orthorhombic Ag$_2$GePbTe$_4$ in Ama2; LDA (remark: doubtful); effective mass of electrons 0.57 m0
tetragonal CaTiO3 in I4/mcm, -3% uniaxial strain along [110]; r2SCAN (remark: doubtful); effective mass of electrons 0.91 m0
monoclinic ordered Ge$_{0.1875}$Si$_{0.8125}$ in Pm, +0.75% biaxial strain in the (001) plane; GFN1-xTB (tight binding) (remark: doubtful); effective mass of electrons 0.36 m0
2H-molybdenum(IV) telluride, at 0.5 GPa; LDA (VWN); effective mass of electrons 0.48 m0
ScInAlN3 in Imm2; LDA; effective mass of electrons 0.52 m0
monoclinic InN$_6$Sc$_4$Y in Cm; PBE (remark: doubtful); effective mass of electrons 0.40 m0
monoclinic GeHf$_2$O$_6$ in C2; AM05; effective mass of electrons 0.59 m0
monoclinic AlAsInP in Pm; LDA (remark: doubtful); effective mass of electrons 0.29 m0
SnSiC2 in P63mc, -1.5% uniaxial strain along [11-20]; PBEsol; effective mass of electrons 0.35 m0
GaAl3N4 in Cm; SCAN; effective mass of electrons 0.28 m0
orthorhombic ordered Hf$_{0.5}$Ti$_{0.5}$O$_2$ in P2$_1$2$_1$2; PBE (remark: doubtful); effective mass of electrons 3.92 m0
LuInGa2O6 in R3; LDA (VWN); effective mass of electrons 0.25 m0
PbZnS2 in P-6m2; rev-vdW-DF2 (remark: doubtful); effective mass of electrons 0.23 m0
trigonal ClNPbZn in P3m1, +1.5% biaxial strain in the (0001) plane; rev-vdW-DF2; effective mass of electrons 0.37 m0
monoclinic GeN$_4$Si$_2$ in P2$_1$/m, +1% biaxial strain in the (001) plane; vdW-DF; effective mass of electrons 0.50 m0
trigonal ordered Na$_{0.75}$Li$_{0.25}$S in P$\bar{3}$m1, -2.4% biaxial strain in the (0001) plane; LDA; effective mass of electrons 0.49 m0